Formula, Space group, System, Method, Remark, Result, experimental value
Hf2Ti5N7, C2/m, -, r²SCAN, -, N(E) within ~0.4 eV of EF 0.389 states/eV per atom, -
stishovite (SiO2), P42/mnm, "P substituting for O, 1 in 16", GGA-PBEsol, -, substitutional energy 9.80 eV, -
ordered Hf0.2Zr0.4Ti0.4N, I4/mmm, -, PET-MAD-S 1.6 (machine-learned potential), -, lowest Γ-point phonon frequency excluding acoustic modes (imaginary reported as negative) 81.43 cm-1, -
ordered Mg2CdPI0.5Cl2.5, I4/mmm, -, GGA-PBE, -, theoretical density 3.541 g/cc; mean distance to the closest neighbouring atom 2.605 angstrom; lattice constant a 7.921 angstrom; lattice constant c 10.29 angstrom; mean Cl–neighbor distance (4 nearest neighbors) 2.689 angstrom; mean I–neighbor distance (4 nearest neighbors) 2.903 angstrom, -
Mg2OsH6, Fm-3m, "(111) facet, 11.5 Å slab", HSE06@PBE, -, calculated minimum vertical band gap 4.561 eV, -
ordered LiTa0.5Nb0.5O3, R-3, "substitutional tungsten on the tantalum site, 1/4 substitution", GGA-PBEsol, -, lattice constant a 5.172 angstrom; lattice constant c 13.69 angstrom; mean dopant-site bond length (CN = 6) 1.935 angstrom; change in average atomic volume -0.040 %, -
HfO2, P4_2/nmc, "(100) facet, 5.3 Å slab", GGA-PBEsol, -, E_vac − E_CBM 2.14 eV, HfO2 (phase not stated): electron affinity 2.5 eV
ordered MgS0.5Se0.5, R-3m, "(11-20) facet, 3.8 Å slab", r²SCAN, -, calculated minimum vertical band gap 2.429 eV, -
BP, Imm2, "neutral B-on-P antisite, under -1.2% of biaxial strain in the (110) plane, 32-atom cell", GFN1-xTB (tight binding), -, calculated maximum bandgap in the neighbourhood of the Fermi energy 1.657 eV; calculated energy gap between occupied and unoccupied states 0.000 eV, undoped BP (F-43m): band gap 2.0 eV (298 K)
TiPtSi2, Pmn2_1, "(100) facet, 4.0 Å slab", GGA-PBE, -, mean distance to the closest neighbouring atom 2.463 angstrom; slab thickness between the outermost nuclei 2.292 angstrom; shortest interatomic distance d_min 2.425 angstrom, -
Se, P3_121, "neutral vacancy, calculated in a cell of 27 atoms", LDA, -, average outward movement of the atoms coordinating the defect site -0.107 angstrom; largest atomic shift in the host crystal 0.201 angstrom, -
ScSbSTe2, Cm, "sheet, 1 layer", HSEsol, doubtful, E_vac − E_CBM 4.54 eV, -